We ran PBEsol+DMFT on a two-dimensional (2D) nanosheet of MgVI4 (space group P2/m, monoclinic) (1 layer) and found that its highest long-lived on-site d-electron moment in the paramagnetic (PM) phase is 3.021 μ_B and its highest instantaneous on-site magnetic moment of the d electrons is 3.109 μ_B.

We ran MACE-MPA-0 (machine-learned potential) on a Zn5S4Se(100) slab (space group I-4m2, tetragonal) (5.7 Å film) and found that its E_surf is 0.44 J m⁻².